Simulation summary

1. Ca3Au2Zn2P4 in P-3m1: HSE06 theoretical band gap in the presence of spin-orbit coupling 0.00 eV
2. Pb2EuS3 in P-3m1: r2SCAN+rVV10 imaginary dielectric function ε_2 (interband only) at 3 eV 4.1, imaginary dielectric function ε_2 (interband only) at 5 eV 12
3. Y₅Rh₄In in P4/mmm: r²SCAN C_abs/V of a small sphere in water (400–700 nm) 21 μm²/μm³, C_abs/V of a small sphere in water (700–1350 nm) 6.8 μm²/μm³
4. ZrPt₉Sb₂ in P4/mmm: r²SCAN DOS at E_F 0.57 per eV per atom
5. NaTlRuBr6 in C2: r2SCAN+rVV10 shifted to the HSE06 gap theoretical optical absorption onset relative to E_g 0.06 eV, energy at which direct absorption first reaches 10 per micrometre 1.68 eV, coefficient of direct absorption for 589 nm light 15 per μm, ideal solar cell efficiency for a 0.5 μm thick absorber with direct absorption only 30.2 %
6. olivine-type lithium manganese arsenate: r2SCAN+U hole effective mass along the b axis 7.9 m_0, effective mass of holes in the c direction 20 m_0, hole effective mass along the a axis 21 m_0
7. C₁₂H₉ClN₄O₆ in P2₁: r2SCAN+rVV10 volume per atom 10.1 Å³ per atom
8. CeCmCl₅ in P2₁/m: r2SCAN+U volume per atom 27.1 Å³ per atom